Computed values

[DFT (r2SCAN)] Mg3 Sc1 Te4 (space group No. 65), constrained to the Mg3YTe4 lattice: near-Fermi-level density of states (DOS, window half-width ≈ 0.2 eV) = 0.573 states/eV per atom